Computed values

## a-InGaZnO4 (cooling rate 3 K/ps), In atom (bonded to 7 O at 2.14 to 2.43 Å), defect-free, quenched sample 2
r2SCAN with semicore states results
remark: such values missed their lab check, which had only other elements; a learned potential made the glass; the sign means little, as η is near 1
¹¹⁵In NMR quadrupolar coupling parameter C_Q: -159 MHz

## adsorbate-free Ru(0001), band of the C-H stretch of CH3 bonded to Ru and Si (the 3rd highest in wavenumber of 3 such; one mode per cell) at the reacting site before the step Cl* + SiMe3* → SiMe3Cl (earlier: SiMe3Cl dissociates at its bond to Cl), 1.0 nm² cell
rev-vdW-DF2 results
remark: such values missed their lab check in r2SCAN+rVV10
harmonic vibrational frequency: 2512 cm^-1

## monoclinic HfO2 (P21/c), Si on Hf's site next to interstitial O, charge +1, at a 3-fold site of O, C1 symmetry, atom: the defect's Si, with 6 O as neighbours
r2SCAN meta-GGA results
highest local vibrational mode (LVM) frequency with only this atom allowed to move: 581 cm^-1
middle principal Einstein frequency of the atom with the rest of the lattice held fixed: 448 cm^-1
lowest principal Einstein frequency of the atom with the rest of the lattice held fixed: 423 cm^-1

## methylated amorphous SiO2 (a model of SiOCH), with 2.8 Si-CH3 and 1.4 OH per nm², carrying the product of C-H* + RuO4 → C-(RuO4·H)*, reaction RuO2(OH)(μ-O)* + H2 → (RuO2(OH)(μ-O)·H2)* (with its H-H bond parted), 1.45 nm² cell, gas at 10 Pa
transition-state theory on optB88-vdW//r2SCAN+rVV10 results
remark: not checked against measurements; a higher saddle may lie on the way; a spin crossing wasn't calculated; one patch of a glass that a learned potential made; the path was followed in a higher electronic state; the slab may have a lower form; with estimated vibrations
log10 of the net rate per site in s⁻¹ at 150 °C, for this reaction in the absence of competing ones: -13.9
log10 of the net rate per site in s⁻¹ at 250 °C, for this reaction in the absence of competing ones: -10.7
log10 of the net rate per site in s⁻¹ at 350 °C, for this reaction in the absence of competing ones: -8.6
log10 of the net rate per site in s⁻¹ at 450 °C, for this reaction in the absence of competing ones: -7.1